transition-state theory on r2SCAN+rVV10 gives the reaction O-H* + Si(NCO)4 → O-Si(NCO)3* + HNCO at a full inhibitor layer of (dimethylamino)trimethylsilane (bound by SiMe3(NMe2) + H* → SiC3H9* + C2H7N; 0.7 per nm²) on methyl-terminated amorphous SiO₂ with residual OH (2.8 Si-CH₃ and 1.4 OH per nm²), a model of SiOCH (1.45 nm² cell, gas at 10 Pa) (remark: not checked against measurements; one patch of a glass that a learned potential made; the slab may have a lower form; with estimated vibrations) a log10 of the desorption rate constant of the gaseous product in s⁻¹ at 250 °C of 12.5 and a log10 of the reactive sticking probability at 250 °C of -16.8.